Simulation summary

Task: estimate the DFT (LDA) result for ordered InSe₀.₇₅S₀.₂₅ (P3m1, #156) (remark: without LO-TO splitting).
Answer: highest Γ-point phonon frequency 269 cm⁻¹

Q: What does DFT-PBEsol give for wurtzite AlP (P63mc) (+3% uniaxial strain along [11-20]) (remark: without LO-TO splitting)?
A: The highest Γ-point phonon frequency is 426 cm⁻¹.

Q: What does DFT-PBE give for a free-standing 2D crystal of niobium sulfide (NbS₂) (strained +3% along both in-plane axes) (remark: without LO-TO splitting)?
A: The highest Γ-point phonon frequency is 363 cm⁻¹.

Q: What does PET-OMat-S (machine-learned potential) give for TaSi4C5 (P3m1) (remark: without LO-TO splitting)?
A: The highest Γ-point phonon frequency is 850 cm⁻¹.

Task: estimate the DFT-PBE result for NbTaCN (Pmm2, #25) (remark: without LO-TO splitting).
Answer: highest Γ-point phonon frequency 622 cm⁻¹

Q: What does PET-OMat-S (machine-learned potential) give for half-Heusler TiNiSb (lattice fixed to that of NiMnSb) (remark: without LO-TO splitting)?
A: The highest Γ-point phonon frequency is 231 cm⁻¹.

Task: estimate the PET-OMat-S (machine-learned potential) result for iron cobalt lead carbide (Fe₃Co₃Pb₂C₂) (P4̄m2, #115) (remark: without LO-TO splitting).
Answer: highest Γ-point phonon frequency 647 cm⁻¹

Q: What does DFT-PBEsol give for ordered Ga₀.₂₅Al₀.₇₅As (Amm2, #38) (+3% strain along the [100] axis, no transverse cell relaxation) (remark: without LO-TO splitting)?
A: The highest Γ-point phonon frequency is 364 cm⁻¹.